Simulation summary

Crystal; Space group; Case; Method; Remark; Result
ordered Al1.25Ga0.75NP; P1, No. 1; -; GW (G₀W₀@r2SCAN); -; theoretical band gap 1.3 eV
AgCuGeSe3(010) slab; Cc, No. 9; 6.0 Å film; GGA-PBEsol; -; surface energy 0.3 J/m2
Co8Ge; I4/mmm, No. 139; neutral V_Co (next to 11 Co and 1 Ge), 27-atom cell; GGA-PBEsol; -; "density of states within about 0.4 eV of the Fermi level 1.129 states/eV per atom; spin polarisation near the Fermi level -52.47 %; net spin moment of the cell 33.28 μB; largest spin moment on one atom 1.607 μB"
Al2HfPd8; Immm, No. 71; -; r²SCAN; -; density of states within about 0.4 eV of the Fermi level 0.319 states/eV per atom
Sr2ZnPBi; Cmc21; (110) surface, 8.5 Å film; HSE06; -; theoretical band gap 0.9 eV
AuBi2Ni(10-10) slab; P-3m1, No. 164; 15.0 Å film; r²SCAN; -; "mean distance to the nearest neighbour 2.712 Å; distance between the film's outermost nuclei 13.58 Å; shortest distance between two atoms 2.688 Å"
Sn3PtS8; R-3m; neutral S-on-Sn antisite, 24-atom cell, from the pure elements; GAM; doubtful: it includes the strain energy of another functional's geometry; defect formation energy 3.5 eV
CuIn2NiPd(11-20) slab; P3m1, No. 156; 8.6 Å film; r²SCAN; -; surface energy 1.1 J/m2